We ran rev-vdW-DF2 on MoOCl$_4$ adsorbed on Mo(110) with an Zn precoverage of 14.3 nm⁻² (1.12 nm² cell) and found that its sum of net atomic Bader charges over the adsorbate is -1.09 e, its work function change upon adsorption, ΔΦ is 0.51 eV and its upper end of the adsorbate's harmonic vibrational spectrum is 1028 cm-1.
When SiMe3(OMe) adsorbed on Ru(0001), with a quarter layer of O in hcp hollows (2×2) (coverage 0.99 per nm², intact) is calculated with r²SCAN+rVV10, the adsorbate charge state from Bader charge analysis (net charge, electron gain negative) is 0.05 e and the adsorption-induced work function change is -1.19 eV.